Calculated properties

ωB97X-D3(BJ) run on gaseous ScCp2(SH)⁻, doublet, anion of: bis(cyclopentadienyl)(sulfanyl)scandium finished: shortest Sc–C bond length (central atom to ligand) = 2.474 Å, longest Sc–C distance from the central atom to a ligand = 2.533 Å, internuclear separation R(Sc–S) = 2.557 Å, θ(Cp-Sc-Cp) = 136 degrees, lowest value of ∠Cp_cent–Sc–S = 110 degrees, widest angle at scandium between a cyclopentadienyl ring centroid and sulfur = 114 degrees